First-principles data

## amorphous In-Ga-Zn-O (In:Ga:Zn = 3:2:1), O atom (bonded to 2 In and 1 Ga; 2.99 Å from the defect) at an O vacancy (charge 0; the missing O was bonded to 2 In and 1 Ga; nearest metals In at 1.7 Å, In at 1.9 Å, Ga at 2.6 Å, Ga at 3.1 Å and Ga at 3.4 Å)
r2SCAN meta-GGA results
remark: not checked against measurements; a learned potential made the glass; with the core hole its sign may differ
O 1s XPS binding energy shift (initial-state approximation) referenced to the mean of all O sites in the defect-free film: -0.08 eV
initial-state ΔBE(O 1s) vs. the same atom without the defect: -0.05 eV

## planar-constrained layered-hexagonal AlN:P (P on 4.17% of anion sites), stress-free, Al48P2N46 cell
HSE06 on r²SCAN+rVV10 geometries results
remark: not checked against measurements
ΔEv relative to wurtzite (anion alignment): 0.57 eV
LUMO level relative to the wurtzite phase's LUMO, aligned at the anions: -0.04 eV

## tantalum mononitride (P6̄m2, No. 187), vacancy-mediated K diffusion, on Ta's site, paired with a vacancy of Ta
PBEsol on r²SCAN geometries results
remark: not checked against measurements; a structure wasn't relaxed in its final electronic state; activation energies built on it missed their lab check
barrier to migration parallel to the (001) plane: 3.76 eV
upper limit on the migration energy for diffusion in all three dimensions: 4.14 eV
E_saddle,max (solute hops) − E_min (solute–vacancy pair): 0.27 eV

## 4H-silicon carbide, Mg_Si-Ge_Si, on the hexagonal site of Si and the quasi-cubic site of Si, net spin 3 μB at charge +1 and 2 μB at charge 0
HSE06 + one-dimensional multiphonon theory results
remark: the pair isn't bound at some charges; such values missed their lab check badly, and real capture can be far faster
σp (direct multiphonon, 300 K, q = 0): 3.2e-15 cm²
σp (direct multiphonon, 150 K, q = 0): 4.6e-15 cm²
σp (direct multiphonon, 450 K, q = 0): 2.6e-15 cm²
Cp (300 K, direct multiphonon capture, defect charge q = 0 before capture): 3e-08 cm³/s
apparent activation energy Eσ for hole capture at charge 0, from the cross-section near 300 K: -0.01 eV

## low-density non-crystalline InGaZnO₄ (mass density 5.24 g/cm³), O atom (bonded to 2 Ga and 1 Zn; to 2 Ga and 2 Zn without the defect; 2.87 Å from the defect) at interstitial H (charge +1; as a hydroxyl; nearest metals Zn at 2.5 Å, In at 2.7 Å, Zn at 3.0 Å, Zn at 3.1 Å and Ga at 3.4 Å)
LAK on r²SCAN geometries results
remark: such values missed their lab check; a learned potential made the glass; includes a lasting rearrangement of the glass
¹⁷O QCC (C_Q): 4.63 MHz

## bare Ru(0001) surface, surface Ru atom (bonded to 9 Ru, and to Cl and Al of the adsorbate; level with the adsorbate-free surface's top heavy atom; one of 2 alike) beside intact adsorbed AlMeCl2, coverage 0.99 per nm²
RPBE ΔSCF on r²SCAN+rVV10 geometries results
remark: its lab check passed, but had no case like this; at best metastable, as a reacted form is lower
Ru 3d5/2 core-level binding energy relative to EF (calibrated against one experimental peak): 279.79 eV
Ru 3d5/2 BE shift from the substrate signal: -0.21 eV

## amorphous gallium-zinc oxide (1:2 Ga:Zn), O atom (bonded to 1 Ga and 2 Zn; to 1 Ga and 3 Zn without the defect; 2.91 Å from the defect) at an O vacancy (charge +2; the missing O was bonded to 1 Ga and 3 Zn; nearest metals Zn at 2.1 Å, Zn at 2.3 Å, Zn at 2.5 Å, Ga at 3.1 Å and Zn at 3.3 Å)
LAK on r²SCAN geometries results
remark: such values missed their lab check; a learned potential made the glass; includes a lasting rearrangement of the glass
¹⁷O QCC (C_Q): 4.00 MHz

## AsH₃ on anatase TiO₂(101) after fluorination to 5.2 terminal and 5.2 bridging F per nm², coverage 0.86 per nm², intact
RPBE-D3//r²SCAN+rVV10 results
remark: not checked against measurements
ΔE_ads (negative means binding): -0.23 eV

## Si₄O₅N₂/Si(001), Si dangling bond (backed by three Si, a centre of the Pb family) with added SH near the interface, 0.9 Å into the Si from interface 1
r2SCAN meta-GGA results
remark: one site in one model; shallow levels aren't counted; a lower structure may be missing
stable charge state throughout the Si band gap: 0.00 e

## aqueous H₃PO₄ attack breaking the Si-O bond of Si(CF₃)(OH)₂-OSiH₃ (cluster model of a low-k dielectric film or a silane monolayer), 3 further explicit waters, etchant at 1 mol/L, associative path
PBE0-D3(BJ)/SMD//B3LYP-D4 results
remark: this method missed its lab check
maximum Gibbs energy rise from the reactants or any minimum to a later transition state at 25 °C: 50.7 kJ/mol
log10 of the pseudo-first-order Eyring rate constant per bond in s⁻¹ at 25 °C and 1 mol/L etchant: 3.9

## W(110) with 0.5 ML O in threefold hollows, (2×1), band of the C-H stretch of CH3 bonded to N (mixed with the symmetric C-H stretch of CH3 bonded to Si; the higher in wavenumber of 2 such; one mode per cell) at the reacting site after the step SiMe3(NMe2) → SiMe3* + NMe2*, 1.1 nm² cell
rev-vdW-DF2 results
remark: not checked against measurements; the product may have lower forms
IIR per cell (E ⊥ surface): 17 km/mol

## silicon, Siᵢ-Bi_Si, net spin 1 μB at charge 0 and 0 μB at charge -1
HSE06 hybrid DFT results
remark: it has rearranged away from the named sites
transition level ε(0/−) measured from the VBM: 0.92 eV
transition level ε(0/−) measured down from the CBM: 0.22 eV